[rev-vdW-DF2] 3-layer stack of BN in Ab Bc Ab stacking, site order: bottom to top, uppercase = anion (remark: not checked against measurements; this method probably binds layers somewhat too strongly): interlayer binding energy per unit area per interface = 20.81 meV/Å²
[optB86b-vdW] ML BN/ML Ga2Se3 vdW heterostructure (Ga2Se3 in the polar α-In2Se3 phase), √7×√7 on √3×√3 cells, rotated by 11°, the polar layer strained to fit, the polar layer's dipole away from BN, which lies on its sixfold side (remark: not checked against measurements; sensitive to the choice of valence shells): interlayer binding energy = 18.44 meV/Å², interlayer gap Δz between the interfacial atomic planes = 3.430 angstrom